compound	symmetry	system	functional	formation energy from the elements [eV/atom]	experimental value
vanadium(III) nitride	P6₃/mmc	nonmagnetic calculation	r2SCAN	-1.22	VN (B1, Fm-3m): formation enthalpy -217.3 kJ/mol
SrCoPd	P2₁/m	-	r2SCAN	-0.34	-
KLaNiN₂	Pnma	-	r2SCAN	-0.63	-
PtTiF₇	P1	-	r²SCAN+rVV10	-2.60	-
lithium iron dioxide	Pmmn	-	r²SCAN+U	-1.93	LiFeO2 (cubic, Fm-3m): formation enthalpy -769 kJ/mol (298 K)
Ni2FeF7	P21212	-	r²SCAN+U	-2.43	-
Cu₂GaGe	P2₁/m	-	r2SCAN	-0.04	-
Ti2Si5	Pmmn	-	r2SCAN	-0.40	-
CuTiS₂	P6₃/mmc	-	r²SCAN+rVV10	-0.98	-
Rh₅AuC₄	P2₁/c	-	r2SCAN	0.09	-
NiAl₃SiN₅	P-42₁m	-	r2SCAN	-1.22	-
Fe₂NiCu	P4/mmm	-	r2SCAN	0.02	-
CuAu2TiSe4	R-3m	-	r²SCAN+rVV10	-0.34	-
ScNiZn₃Bi₄	P3	-	r²SCAN+rVV10	-0.20	-
CoZn₂Si	P2₁	-	r2SCAN	-0.20	-
HfPdGe	F-43m	-	r2SCAN	-0.78	-
BaFeTe₃	P-1	-	r2SCAN	-0.85	-
dhcp Co	P63/mmc	-	r2SCAN	0.02	Co (β, fcc, Fm-3m): formation enthalpy 0.11 kcal/mol (298 K, relative to hexagonal α-Co)
BiPtO₄	Pbcn	-	r²SCAN+rVV10	-0.92	-
CaCu3Co2Ge2O12	Pn-3	-	r2SCAN	-1.45	-
Pt₄Si	P2₁/m	-	r2SCAN	-0.44	-
Lu2Zn2O5	P42/m	-	r2SCAN	-2.73	-
NaTaWN₄	C222₁	-	r2SCAN	-0.79	-
Li₃ScNi₂	P3	-	r2SCAN	-0.16	-